Computed values

| crystal | space group | functional | remark | result | experiment |
|---|---|---|---|---|---|
| Mo2Cr | Cmcm | r2SCAN | - | mean Bader charge (Mo) -0.12 e; mean Bader charge (Cr) 0.24 e | - |
| Na2CaNpCl8 | P2/m | r2SCAN+rVV10 | - | net magnetic moment 0.25 μB/atom | - |
| Pt2Ga3 | P-3m1 | r2SCAN | metallic, and in good metals electrons carry most of the heat | electronic thermal conductivity by Wiedemann Franz at 300 K 33 W/(m K); bulk over shear modulus 3.33; longitudinal sound speed 4.18 km/s; transverse sound speed 1.93 km/s; mean sound speed 2.18 km/s; Debye temperature 256 K; minimum lattice thermal conductivity 0.69 W/(m K) | - |
| Ca2ZnIrO6 | C2/m | HSE06 | - | theoretical least direct gap 1.94 eV | - |
| Y4BCl5 | C2/m | HSE06 | - | theoretical band gap 0.00 eV | - |
| NbCoIrZn | F-43m | r2SCAN | - | permittivity at 633 nm (ε1) 17; permittivity at 633 nm (ε2) 23 | - |
| TlPuSiS4 | P-1 | r2SCAN+rVV10 | - | mean Bader basin volume (Tl) 30.3 Å³; mean Bader basin volume (Pu) 20.3 Å³; mean Bader basin volume (Si) 5.4 Å³; mean Bader basin volume (S) 29.2 Å³ | - |
| BaVSi2O7 | Cmcm | r2SCAN+U | - | mean field temperature 6.2 K; Curie Weiss temperature -6.0 K; magnon bandwidth 3.2 meV; fastest magnon speed 2.5 km/s | BaVSi2O7 (tetragonal, I4/m): Curie-Weiss temperature = -9.2 K (high-temperature fit with temperature-independent term, measured at 0.1 T, magnetic susceptibility) |
| Ra2PBr | R-3m | r2SCAN+rVV10 | - | hole mass (in the ab plane) 5.1 m_e; hole mass (along c) 16 m_e | - |
| Y2PaMoO8 | Cmmm | r2SCAN shifted to the HSE06 gap | - | theoretical onset above band gap 0.58 eV; onset of direct absorption at 10 per μm 4.33 eV; direct absorption at 589 nm 0.00 per μm; efficiency of an ideal solar cell 0.5 μm thick by direct absorption 6.5 % | - |
| Ni5Zn2Ga | I4/mmm | r2SCAN | - | states at the Fermi level 0.54 per eV per atom | - |
| C10H11Br2CuNO5S | P-1 | r2SCAN+rVV10 | - | site moments (N) 0.06 μB; site moments (Cu) 0.66 μB | - |
| ScAgGe2 | P4/mmm | r2SCAN | - | interband ε2 (0.5 eV) 72; interband ε2 (0.75 eV) 75; interband ε2 (1 eV) 40; interband ε2 (1.25 eV) 30; interband ε2 (1.5 eV) 24; interband ε2 (2 eV) 21 | - |
| TiIrPdAl | I-4m2 | r2SCAN | - | electrons per atom (filled shells, Al 3p) 2.4; band centre from the Fermi level (filled shells, Al 3p) -4.02 eV | - |
| C12H11N5O | P21 | r2SCAN+rVV10 shifted to the HSE06 gap | - | refractive index at long wavelengths 1.84; electronic permittivity 3.37; refractive index at 589 nm 1.92; birefringence at long wavelengths 0.493; birefringence at 589 nm 0.567; Abbe number 11 | - |
| Fe5Si | P-3m1 | r2SCAN | - | formation energy -0.16 eV/atom | - |
| Cs2RbMn2Cl7 | I4/mmm | r2SCAN+U+rVV10 | - | net magnetic moment 0.00 μB/atom | - |
| Cu5Al2Si | I4/mmm | r2SCAN | - | interband ε2 (0.5 eV) 41; interband ε2 (0.75 eV) 35; interband ε2 (1 eV) 38; interband ε2 (1.25 eV) 34; interband ε2 (1.5 eV) 30; interband ε2 (2 eV) 17 | - |
| La3Ni2Si4 | C2/m | r2SCAN | - | resistivity times mean free path along worst axis 41.2 ×10⁻¹⁶ Ω m² | - |
| Y2CoZn | P21/m | r2SCAN | - | plasma frequency 2.14 eV; rms Fermi velocity 2.34 ×10⁵ m/s; resistivity times mean free path 27.6 ×10⁻¹⁶ Ω m²; lowest plasma frequency 1.53 eV; highest plasma frequency 2.68 eV; resistivity times mean free path along best axis 19.0 ×10⁻¹⁶ Ω m² | - |
| Cu3TeS | P21/m | HSE06 | - | theoretical band gap 0.00 eV | - |
| Ca2IrInC | P4/mmm | r2SCAN | - | colour CIELAB (L*) 78; colour CIELAB (a*) 0.00; colour CIELAB (b*) -1; colour CIELAB (C*) 1 | - |
| silver selenate | Fddd | r2SCAN | - | elastic constant (C44) 4.9 GPa; elastic constant (C55) 15.5 GPa; elastic constant (C66) 2.4 GPa | - |
| BaPt2GaSi | P4/nmm | r2SCAN | - | nearest neighbours (Pt–Si) 2.50 Å; nearest neighbours (Pt–Ga) 2.63 Å; nearest neighbours (Ba–Pt) 3.34 Å | - |